Relaxed structures from a DFT study of these cases:
- an O vacancy with added 2 H near the interface of orthorhombic HfO2(100) on amorphous SiO2
- an O vacancy near the interface of orthorhombic HfO2(100) on amorphous SiO2

They can include metastable forms and reference structures, such as a clean host or a free molecule. Learned potentials proposed many of the starting structures, and made any amorphous part.

A periodic cell (H2Hf50O173Si37, charge +3, net moment 1 μB), relaxed in r2SCAN:
262
Lattice="11.2608 0 0 0.0512 11.2991 0 0 0 25.829" pbc="T T T"
O 11.134 10.239 0.01
O 6.681 1.085 0.12
O 2.836 6.018 0.153
O 4.903 7.651 0.19
O 9.243 1.911 0.307
O 0.297 6.751 0.319
O 7.205 8.835 0.262
O 4.814 4.124 0.438
O 2.423 10.915 0.366
Hf 2.399 1.835 0.905
Hf 9.054 4.11 0.923
Hf 1.055 4.938 0.886
Hf 3.515 9.275 1.021
Hf 11.229 8.579 1.143
Hf 4.592 5.883 1.241
Hf 6.78 10.69 1.211
Hf 5.865 2.78 1.337
Hf 10.412 0.607 1.4
Hf 8.177 7.376 1.378
O 8.733 10.686 1.74
O 4.21 1.575 1.775
O 10.848 3.688 1.828
O 6.526 6.169 1.864
O 1.825 8.417 1.883
O 0.933 1.086 2.434
O 7.662 3.318 2.412
O 2.013 3.393 2.426
O 5.32 10.055 2.392
O 9.883 7.896 2.53
O 8.845 5.582 2.567
O 4.14 7.888 2.62
O 6.464 1.009 2.706
O 3.25 5.569 2.671
O 10.987 10.182 2.652
O 0.722 6.095 2.956
O 7.47 8.59 3.012
O 3.008 10.664 3.029
O 9.757 1.605 3.111
O 5.289 3.932 3.069
Hf 4.585 0.503 3.562
Hf 0.258 2.83 3.568
Hf 7.009 5.083 3.607
Hf 2.4 7.289 3.565
Hf 9.219 9.655 3.66
Hf 5.611 8.551 3.923
Hf 1.248 10.827 3.938
Hf 7.91 1.805 3.975
Hf 3.408 4.041 3.983
Hf 10.257 6.27 3.971
O 3.459 1.935 4.462
O 10.289 4.206 4.511
O 5.777 6.482 4.482
O 1.235 8.728 4.504
O 8.049 11.042 4.525
O 0.498 1.274 5.005
O 7.262 3.547 5.05
O 9.519 8.066 5.027
O 5.028 10.31 5.02
O 2.716 5.797 5.116
O 1.654 3.528 5.223
O 8.411 5.798 5.186
O 3.902 8.043 5.234
O 10.647 10.329 5.229
O 6.127 1.292 5.292
O 4.624 4.231 5.742
O 6.891 8.783 5.698
O 2.42 11.014 5.732
O 9.107 2.006 5.758
O 0.132 6.486 5.756
Hf 2.288 1.771 6.226
Hf 9.066 4.059 6.224
Hf 4.533 6.307 6.223
Hf 0.058 8.585 6.209
Hf 6.811 10.847 6.224
Hf 10.317 0.612 6.542
Hf 8.072 7.389 6.52
Hf 5.829 2.857 6.612
Hf 1.341 5.096 6.619
Hf 3.627 9.62 6.569
O 6.378 6.192 7.103
O 4.096 1.719 7.194
O 10.879 3.941 7.169
O 1.885 8.498 7.154
O 8.62 10.774 7.162
O 0.811 1.118 7.57
O 9.832 7.927 7.614
O 7.596 3.427 7.698
O 3.121 5.623 7.697
O 5.395 10.183 7.667
O 8.749 5.656 7.796
O 4.252 7.929 7.842
O 10.986 10.145 7.786
O 6.49 1.14 7.928
O 1.97 3.359 7.928
O 9.73 1.727 8.423
O 0.745 6.217 8.418
O 7.489 8.485 8.358
O 3.061 10.749 8.369
O 5.236 3.926 8.454
Hf 6.908 5.206 8.834
Hf 2.477 7.38 8.828
Hf 9.164 9.691 8.816
Hf 4.705 0.61 8.897
Hf 0.159 2.864 8.898
Hf 10.12 6.399 9.099
Hf 1.2 10.794 9.061
Hf 5.663 8.664 9.236
Hf 7.894 1.909 9.255
Hf 3.403 3.993 9.28
O 5.64 6.557 9.677
O 1.213 8.707 9.707
O 10.309 4.365 9.833
O 3.513 1.915 9.948
O 8.209 11.208 9.931
O 0.62 1.204 10.07
O 9.65 8.132 10.229
O 2.702 5.779 10.277
O 8.374 5.968 10.348
O 5.026 10.399 10.317
O 10.638 10.386 10.304
O 7.255 3.702 10.379
O 3.804 8.126 10.528
O 6.159 1.432 10.565
O 1.618 3.471 10.623
O 6.966 8.947 10.929
O 9.088 2.222 11.126
O 4.567 4.225 11.14
O 2.2 10.769 11.111
O 11.267 6.558 11.275
Hf 9.017 4.269 11.445
Hf 4.471 6.364 11.412
Hf 0.127 8.829 11.405
Hf 2.165 1.52 11.453
Hf 9.948 0.466 11.633
Hf 6.753 10.941 11.616
Hf 1.392 5.127 11.849
Hf 8.194 7.566 11.779
Hf 5.963 3.024 11.929
O 6.385 6.351 12.116
H 10.772 6.549 12.131
Hf 3.54 9.546 12.096
O 10.831 4 12.483
O 0.3 1.494 12.584
O 8.458 11.064 12.563
O 9.891 8.187 12.814
O 3.534 1.147 12.896
O 3.063 5.795 12.879
O 8.803 5.811 12.921
O 10.976 10.318 12.887
O 6.116 1.349 13.101
O 4.636 7.769 13.067
O 5.193 10.424 13.051
O 7.426 3.832 13.158
O 1.885 3.328 13.279
Si 0.246 2.869 13.402
Si 6.102 7.227 13.531
O 7.3 8.259 13.504
Si 4.82 0.59 13.74
O 0.811 5.92 13.698
O 4.54 3.533 13.841
O 2.661 9.771 13.869
Si 10.32 9.27 13.987
Si 7.832 5.16 14.089
Si 2.258 6.143 14.336
Si 3.004 3.508 14.519
H 5.139 3.783 14.572
O 6.463 5.987 14.559
O 0.368 8.653 14.686
O 10.963 2.695 14.852
Si 1.928 8.943 15.038
O 2.622 7.474 15.123
O 9.216 9.608 15.097
O 2.736 4.894 15.263
O 4.738 0.715 15.359
O 8.705 4.973 15.414
O 2.761 2.287 15.516
O 0.339 0.306 15.916
Si 10.964 1.757 16.186
Si 4.055 1.802 16.387
O 9.506 7.341 16.351
O 4.956 3.186 16.486
O 1.896 9.615 16.511
O 9.412 1.556 16.562
Si 9.229 8.927 16.602
Si 9.39 5.765 16.679
O 10.778 5.003 17.012
Si 0.634 10.469 17.077
O 7.405 3.098 17.202
O 0.502 2.605 17.299
O 10.527 9.604 17.318
O 7.819 9.146 17.405
Si 5.974 3.624 17.707
Si 8.586 2.188 17.803
O 3.667 1.354 17.877
O 8.571 5.58 18.033
Si 11.007 3.802 18.099
O 6.04 5.196 18.091
O 1.011 11.24 18.441
O 9.624 3.119 18.637
O 7.918 1 18.652
Si 7.078 8.919 18.875
O 5.51 2.78 18.989
Si 7.296 5.821 18.965
O 5.459 9.06 19.14
Si 4.242 1.847 19.345
O 0.639 4.3 19.315
O 7.31 7.385 19.278
O 1.232 6.886 19.644
O 10.013 0.03 19.825
Si 8.426 0.118 19.911
O 7.802 9.955 19.879
Si 0.341 10.932 19.891
O 4.759 0.556 20.128
O 0.489 9.351 20.068
Si 1.13 5.423 20.337
O 3.049 8.722 20.331
O 3.26 2.651 20.362
O 7.436 5.04 20.362
Si 1.517 8.219 20.53
Si 4.657 8.77 20.549
O 2.602 5.098 20.887
O 0.977 0.459 21.08
O 5.057 4.352 21.145
O 8.054 0.899 21.25
O 5.147 7.408 21.287
Si 3.546 3.911 21.387
Si 6.557 4.605 21.647
O 0.147 5.503 21.625
Si 4.7 0.16 21.705
O 5.031 9.883 21.67
O 1.084 7.908 22.068
O 7.195 3.25 22.224
O 3.265 0.453 22.328
Si 7.258 1.657 22.395
Si 1.688 0.666 22.5
O 5.785 1.012 22.543
O 6.463 5.756 22.789
Si 0.425 6.6 22.786
Si 5.429 7.006 22.833
O 3.377 3.684 22.992
O 1.39 2.139 23.109
O 4.048 6.687 23.61
O 10.325 6.764 23.64
O 1.23 10.887 23.617
O 6.147 8.202 23.695
O 8.113 1.419 23.757
O 1.565 6.172 23.842
Si 2.513 2.847 24.075
Si 2.779 6.936 24.609
O 3.314 1.74 24.928
O 2.595 8.464 25.13
Si 7.887 1.928 25.238
Si 10.109 6.429 25.218
Si 5.847 8.674 25.187
Si 1.125 11.072 25.197
O 1.862 3.568 25.446
O 10.603 4.768 25.469
O 7.385 3.424 25.61
O 5.173 10.099 25.585
O 0.572 1.24 25.738
O 8.57 5.884 25.789
O 9.612 7.98 25.814

A periodic cell (H2Hf50O173Si37, charge +3, net moment 1 μB), relaxed in r2SCAN:
262
Lattice="11.2608 0 0 0.0512 11.2991 0 0 0 25.829" pbc="T T T"
O 11.141 10.246 0.026
O 6.685 1.089 0.134
O 2.843 6.022 0.171
O 4.913 7.651 0.193
O 9.248 1.913 0.311
O 0.301 6.757 0.331
O 7.214 8.842 0.265
O 4.822 4.128 0.439
O 2.431 10.916 0.379
Hf 2.408 1.843 0.912
Hf 9.061 4.115 0.924
Hf 1.061 4.941 0.885
Hf 3.521 9.268 1.01
Hf 4.604 5.885 1.248
Hf 11.234 8.585 1.156
Hf 6.786 10.693 1.22
Hf 5.874 2.787 1.343
Hf 10.419 0.616 1.411
Hf 8.185 7.385 1.383
O 4.216 1.589 1.79
O 10.853 3.694 1.834
O 8.739 10.696 1.752
O 6.539 6.175 1.865
O 1.833 8.428 1.889
O 0.939 1.099 2.449
O 7.67 3.327 2.417
O 2.02 3.406 2.433
O 5.325 10.074 2.406
O 9.886 7.907 2.54
O 8.854 5.589 2.571
O 4.152 7.903 2.619
O 6.474 1.02 2.717
O 3.265 5.585 2.682
O 10.994 10.193 2.669
O 0.732 6.107 2.963
O 7.474 8.608 3.014
O 9.764 1.614 3.123
O 5.297 3.948 3.068
O 3.014 10.686 3.061
Hf 4.593 0.519 3.576
Hf 0.263 2.844 3.577
Hf 7.022 5.091 3.608
Hf 2.415 7.303 3.569
Hf 9.222 9.669 3.67
Hf 5.616 8.575 3.93
Hf 7.916 1.815 3.983
Hf 3.414 4.056 3.989
Hf 10.265 6.277 3.974
Hf 1.253 10.85 3.953
O 3.468 1.95 4.484
O 10.293 4.215 4.52
O 5.79 6.501 4.475
O 1.25 8.747 4.51
O 8.057 11.054 4.543
O 0.504 1.296 5.027
O 9.531 8.08 5.037
O 5.035 10.328 5.043
O 7.272 3.558 5.052
O 2.727 5.811 5.122
O 1.659 3.548 5.231
O 8.42 5.813 5.194
O 3.907 8.063 5.229
O 10.654 10.347 5.249
O 6.133 1.302 5.305
O 4.639 4.245 5.735
O 6.901 8.795 5.708
O 9.116 2.019 5.77
O 0.143 6.5 5.751
O 2.415 11.031 5.762
Hf 2.299 1.798 6.239
Hf 9.063 4.076 6.236
Hf 4.569 6.321 6.201
Hf 0.071 8.594 6.192
Hf 6.819 10.862 6.243
Hf 8.086 7.404 6.536
Hf 10.312 0.633 6.563
Hf 5.836 2.872 6.624
Hf 1.349 5.118 6.627
Hf 3.628 9.637 6.583
O 6.397 6.196 7.099
O 4.096 1.738 7.229
O 10.878 3.988 7.187
O 1.899 8.474 7.175
O 8.639 10.784 7.18
O 0.815 1.147 7.593
O 9.865 7.935 7.632
O 7.601 3.443 7.699
O 3.154 5.632 7.693
O 5.397 10.207 7.693
O 8.745 5.668 7.814
O 4.3 7.937 7.811
O 11.015 10.141 7.826
O 6.503 1.152 7.939
O 1.969 3.386 7.936
O 9.739 1.762 8.439
O 5.242 3.932 8.437
O 0.761 6.257 8.428
O 7.504 8.507 8.354
O 3.062 10.758 8.397
Hf 2.599 7.313 8.805
Hf 9.15 9.711 8.849
Hf 4.728 0.631 8.931
Hf 0.159 2.913 8.915
Hf 6.899 5.212 8.862
H 0.477 8.55 8.922
Hf 10.118 6.379 9.117
Hf 1.204 10.917 9.067
Hf 7.884 1.95 9.289
Hf 3.428 3.973 9.32
Hf 5.679 8.693 9.254
O 1.142 8.675 9.617
O 5.639 6.608 9.659
O 10.336 4.396 9.876
O 3.505 1.901 10.005
O 8.234 11.236 9.953
O 0.616 1.265 10.102
O 9.709 8.14 10.234
O 2.702 5.774 10.265
O 10.666 10.399 10.324
O 7.276 3.725 10.372
O 8.383 5.989 10.362
O 5.021 10.415 10.355
O 3.761 8.162 10.505
O 6.155 1.453 10.57
O 1.639 3.47 10.636
O 7.006 8.967 10.896
O 4.639 4.301 11.048
O 9.086 2.232 11.143
O 2.075 10.71 11.09
Hf 4.471 6.384 11.406
O 0.051 6.603 11.35
Hf 2.142 1.509 11.509
Hf 8.99 4.279 11.483
Hf 0.134 8.886 11.506
Hf 9.928 0.479 11.647
Hf 6.757 10.963 11.632
Hf 8.204 7.581 11.786
Hf 1.377 5.104 11.87
Hf 5.905 3.043 12.061
O 6.391 6.376 12.103
Hf 3.548 9.63 12.139
H 10.793 6.568 12.189
O 10.819 3.982 12.503
O 0.272 1.48 12.601
O 8.467 11.051 12.583
O 3.499 0.732 12.836
O 3.051 5.817 12.834
O 9.89 8.218 12.831
O 8.798 5.829 12.945
O 10.973 10.337 12.956
O 6.107 1.26 13.073
O 4.63 7.773 13.054
O 5.299 10.306 13.108
O 1.89 3.245 13.245
O 7.452 3.84 13.163
Si 0.249 2.86 13.428
O 4.484 3.276 13.507
Si 6.102 7.249 13.521
O 7.306 8.278 13.486
Si 4.849 0.475 13.759
O 0.853 5.786 13.774
O 2.629 9.649 13.88
Si 10.307 9.274 14.037
Si 7.817 5.174 14.114
Si 3.167 3.417 14.393
Si 2.321 6.05 14.352
O 6.469 6.026 14.558
O 0.35 8.59 14.688
O 10.965 2.665 14.875
Si 1.909 8.844 15.074
O 9.206 9.6 15.143
O 2.942 4.805 15.167
O 2.607 7.382 15.174
O 4.763 0.638 15.365
O 2.821 2.232 15.427
O 8.695 4.972 15.432
O 0.366 0.272 15.938
Si 10.986 1.725 16.205
Si 4.078 1.773 16.358
O 9.512 7.324 16.379
O 4.98 3.134 16.469
O 1.883 9.545 16.53
O 9.437 1.507 16.589
Si 9.23 8.905 16.644
Si 9.396 5.744 16.699
O 10.781 4.971 17.017
Si 0.647 10.435 17.1
O 7.43 3.072 17.204
O 0.523 2.578 17.316
O 10.534 9.581 17.348
O 7.82 9.129 17.436
Si 5.982 3.589 17.678
Si 8.596 2.156 17.814
O 3.663 1.333 17.852
Si 11.015 3.773 18.108
O 6.055 5.162 18.076
O 8.59 5.563 18.061
O 1.034 11.198 18.465
O 9.637 3.085 18.65
O 7.914 0.974 18.663
Si 7.073 8.897 18.9
O 5.515 2.758 18.975
Si 7.293 5.792 18.965
O 5.456 9.054 19.154
Si 4.239 1.832 19.316
O 0.637 4.284 19.326
O 7.288 7.357 19.284
O 1.221 6.874 19.655
O 10.013 0.012 19.819
Si 8.426 0.096 19.921
O 7.803 9.93 19.907
Si 0.339 10.912 19.908
O 4.743 0.542 20.118
O 0.474 9.332 20.109
O 3.26 2.642 20.34
Si 1.13 5.408 20.344
O 3.042 8.713 20.328
O 7.437 5.02 20.367
Si 1.516 8.203 20.543
Si 4.647 8.763 20.557
O 2.606 5.088 20.887
O 0.962 0.451 21.097
O 5.06 4.333 21.144
O 8.068 0.883 21.262
O 5.138 7.403 21.297
Si 3.548 3.892 21.373
Si 6.557 4.589 21.649
O 0.155 5.484 21.642
Si 4.691 0.159 21.695
O 5.011 9.879 21.68
O 1.111 7.884 22.087
O 7.199 3.238 22.236
O 3.262 0.465 22.329
Si 7.26 1.644 22.396
Si 1.684 0.663 22.508
O 5.784 1.003 22.531
O 6.461 5.743 22.79
Si 0.436 6.583 22.798
Si 5.432 6.995 22.837
O 3.376 3.665 22.981
O 1.381 2.132 23.126
O 4.054 6.675 23.623
O 10.335 6.767 23.648
O 1.238 10.883 23.631
O 6.153 8.193 23.699
O 8.107 1.405 23.766
O 1.568 6.153 23.866
Si 2.516 2.843 24.075
Si 2.785 6.927 24.617
O 3.318 1.741 24.936
O 2.603 8.459 25.133
Si 7.891 1.928 25.242
Si 10.117 6.436 25.225
Si 5.858 8.674 25.187
Si 1.133 11.076 25.209
O 1.871 3.571 25.448
O 10.609 4.772 25.473
O 7.392 3.426 25.614
O 5.181 10.098 25.591
O 0.58 1.244 25.752
O 8.578 5.892 25.795
O 9.621 7.988 25.822

A periodic cell (H2Hf50O173Si37, charge +3, net moment 1 μB), relaxed in r2SCAN:
262
Lattice="11.2608 0 0 0.0512 11.2991 0 0 0 25.829" pbc="T T T"
O 11.142 10.228 0.024
O 6.689 1.07 0.133
O 2.842 6.011 0.148
O 4.907 7.646 0.196
O 9.253 1.889 0.298
O 0.308 6.743 0.316
O 7.213 8.827 0.27
O 4.826 4.112 0.435
O 2.433 10.908 0.381
Hf 2.409 1.826 0.915
Hf 9.064 4.094 0.925
Hf 1.066 4.933 0.902
Hf 3.524 9.27 1.04
Hf 4.6 5.871 1.238
Hf 11.238 8.566 1.152
Hf 6.791 10.679 1.229
Hf 5.875 2.768 1.341
Hf 10.421 0.597 1.412
Hf 8.183 7.364 1.384
O 4.22 1.566 1.786
O 10.857 3.67 1.831
O 8.744 10.676 1.751
O 6.534 6.158 1.864
O 1.835 8.405 1.888
O 0.944 1.073 2.445
O 7.674 3.303 2.414
O 2.022 3.378 2.431
O 5.331 10.043 2.409
O 9.89 7.884 2.537
O 8.852 5.568 2.568
O 4.15 7.876 2.632
O 6.473 0.998 2.717
O 3.252 5.555 2.657
O 10.997 10.171 2.662
O 0.729 6.082 2.946
O 7.48 8.58 3.018
O 3.02 10.652 3.037
O 9.766 1.593 3.119
O 5.302 3.925 3.064
Hf 4.597 0.491 3.575
Hf 0.268 2.818 3.575
Hf 7.022 5.071 3.608
Hf 2.41 7.276 3.571
Hf 9.229 9.642 3.671
Hf 5.623 8.539 3.937
Hf 1.26 10.816 3.949
Hf 7.921 1.793 3.985
Hf 3.422 4.03 3.979
Hf 10.265 6.258 3.974
O 3.48 1.925 4.477
O 10.302 4.196 4.517
O 5.794 6.471 4.48
O 1.247 8.721 4.504
O 8.06 11.03 4.536
O 0.51 1.263 5.018
O 9.529 8.055 5.037
O 5.041 10.3 5.039
O 7.276 3.537 5.053
O 2.736 5.781 5.099
O 1.665 3.511 5.21
O 8.426 5.788 5.195
O 3.917 8.033 5.245
O 10.658 10.319 5.239
O 6.14 1.277 5.303
O 4.645 4.217 5.732
O 0.155 6.482 5.731
O 6.905 8.768 5.712
O 2.438 11.007 5.742
O 9.118 1.997 5.766
Hf 2.3 1.765 6.234
Hf 9.077 4.053 6.239
Hf 4.561 6.292 6.221
Hf 0.067 8.574 6.212
Hf 6.825 10.834 6.237
Hf 8.094 7.373 6.541
Hf 10.326 0.605 6.554
Hf 5.851 2.851 6.616
Hf 1.355 5.084 6.599
Hf 3.644 9.615 6.583
O 6.401 6.182 7.109
O 1.9 8.505 7.144
O 4.109 1.717 7.227
O 10.89 3.928 7.174
O 8.631 10.77 7.172
O 0.821 1.109 7.582
O 9.855 7.919 7.632
O 7.619 3.414 7.705
O 3.142 5.607 7.661
O 5.414 10.181 7.704
O 8.774 5.642 7.824
O 4.263 7.92 7.848
O 10.996 10.14 7.794
O 6.506 1.135 7.941
O 1.985 3.342 7.904
O 0.763 6.217 8.341
O 9.741 1.712 8.444
O 5.265 3.927 8.421
O 7.504 8.481 8.362
O 3.078 10.753 8.385
Hf 2.477 7.363 8.801
Hf 9.181 9.687 8.822
Hf 4.728 0.614 8.913
Hf 0.173 2.851 8.889
Hf 6.942 5.187 8.851
Hf 10.177 6.401 9.146
Hf 1.212 10.782 9.069
Hf 3.44 3.99 9.246
Hf 5.691 8.641 9.242
Hf 7.896 1.906 9.29
O 5.668 6.567 9.674
O 1.252 8.72 9.699
O 10.371 4.367 9.886
O 3.544 1.917 9.995
O 8.22 11.189 9.96
O 0.642 1.193 10.093
O 2.725 5.753 10.197
O 9.606 8.136 10.239
O 10.658 10.347 10.322
O 7.282 3.687 10.382
O 8.396 5.948 10.374
O 4.978 10.381 10.383
O 3.818 8.115 10.524
O 6.167 1.409 10.576
O 1.609 3.474 10.566
O 6.952 8.926 10.948
O 4.623 4.272 11.036
O 0.124 6.617 11.048
O 9.125 2.201 11.145
O 2.211 10.769 11.104
Hf 4.471 6.323 11.382
Hf 0.114 8.714 11.373
Hf 2.176 1.53 11.454
Hf 9.003 4.259 11.474
Hf 9.975 0.437 11.64
Hf 6.784 10.927 11.639
Hf 1.229 5.15 11.664
Hf 8.201 7.528 11.804
Hf 5.917 3.025 12.033
Hf 3.617 9.586 11.964
O 6.372 6.321 12.123
O 10.835 4.012 12.521
O 0.312 1.474 12.599
O 8.495 11.026 12.587
O 2.841 5.907 12.73
O 9.88 8.155 12.837
O 11.028 10.27 12.91
O 3.43 0.85 12.954
O 8.779 5.786 12.971
O 6.091 1.249 13.073
O 4.591 7.696 13.101
O 5.213 10.317 13.105
O 1.897 3.319 13.227
O 7.456 3.786 13.177
Si 0.291 2.864 13.397
O 4.521 3.361 13.504
Si 6.082 7.194 13.537
O 7.277 8.233 13.511
Si 4.82 0.501 13.761
O 0.787 5.92 13.854
Si 10.288 9.259 13.972
Si 7.794 5.124 14.122
O 2.577 9.862 14.068
H 2.283 10.788 14.103
Si 3.18 3.476 14.343
Si 2.368 6.148 14.289
H 11.249 6.228 14.295
O 6.446 5.969 14.578
O 0.307 8.577 14.733
O 11 2.693 14.848
O 2.96 4.901 15.088
O 2.627 7.488 15.109
O 9.195 9.601 15.094
Si 1.819 8.876 15.186
O 4.736 0.673 15.376
O 2.832 2.333 15.427
O 8.689 4.97 15.448
O 0.392 0.294 15.924
Si 11.015 1.764 16.178
Si 4.08 1.836 16.355
O 9.493 7.334 16.366
O 5.003 3.177 16.476
O 9.468 1.541 16.562
Si 9.171 8.922 16.598
O 1.787 9.532 16.645
Si 9.363 5.755 16.718
O 10.777 5.011 17.002
Si 0.551 10.486 17.142
O 7.452 3.093 17.215
O 0.553 2.627 17.278
O 10.434 9.643 17.341
O 7.754 9.12 17.382
Si 6.003 3.603 17.694
O 3.647 1.39 17.844
Si 8.627 2.173 17.798
Si 11.039 3.805 18.09
O 6.065 5.174 18.1
O 8.597 5.576 18.096
O 0.856 0.006 18.473
O 7.962 0.971 18.624
O 9.672 3.099 18.633
Si 7.031 8.904 18.865
O 5.532 2.758 18.98
Si 7.293 5.809 18.996
O 5.416 9.04 19.128
Si 4.236 1.855 19.317
O 0.666 4.314 19.3
O 7.285 7.378 19.278
O 1.243 6.89 19.645
Si 8.383 0.104 19.921
O 7.749 9.948 19.86
Si 0.301 10.935 19.943
O 10.016 11.276 19.943
O 0.505 9.354 20.035
O 4.72 0.551 20.104
O 3.266 2.666 20.344
Si 1.144 5.427 20.341
O 7.443 5.046 20.398
O 3.041 8.727 20.364
Si 1.512 8.221 20.539
Si 4.649 8.772 20.561
O 2.613 5.106 20.897
O 0.95 0.463 21.113
O 7.965 0.916 21.223
O 5.065 4.349 21.152
O 5.151 7.415 21.297
Si 3.553 3.909 21.388
O 0.151 5.501 21.621
Si 4.68 0.171 21.686
Si 6.556 4.611 21.677
O 5.045 9.899 21.66
O 1.044 7.92 22.065
O 3.246 0.438 22.318
O 7.194 3.263 22.268
Si 7.22 1.666 22.405
Si 1.678 0.664 22.524
O 5.735 1.049 22.536
O 6.457 5.765 22.812
Si 0.415 6.599 22.787
Si 5.427 7.017 22.846
O 3.378 3.673 22.991
O 1.388 2.137 23.13
O 4.045 6.698 23.613
O 10.317 6.746 23.643
O 1.231 10.877 23.635
O 6.145 8.216 23.701
O 8.086 1.388 23.753
O 1.568 6.185 23.833
Si 2.521 2.843 24.087
Si 2.777 6.941 24.615
O 3.322 1.732 24.933
O 2.597 8.467 25.141
Si 7.892 1.908 25.238
Si 10.116 6.416 25.226
Si 5.851 8.674 25.2
Si 1.134 11.061 25.215
O 1.875 3.563 25.457
O 10.614 4.758 25.478
O 7.397 3.407 25.609
O 5.179 10.097 25.605
O 0.582 1.23 25.75
O 8.578 5.87 25.795
O 9.62 7.967 25.821
